First-principles data

SrPdAgSb2 (I-4m2), 121Sb Mössbauer spectrum by r²SCAN+rVV10 => antimony isomer shift referenced to InSb 0.70 mm/s, Sb quadrupole coupling constant -9.89 mm/s, electric field gradient V_zz at Sb 22.6 ×10²¹ V/m², Sb-site field-gradient asymmetry parameter 0.03
BaGa2Sb2 (R-3m), 121Sb Mössbauer spectrum by r²SCAN+rVV10 => antimony isomer shift referenced to InSb 0.71 mm/s, Sb quadrupole coupling constant 7.13 mm/s, electric field gradient V_zz at Sb -16.3 ×10²¹ V/m², Sb-site field-gradient asymmetry parameter 0.00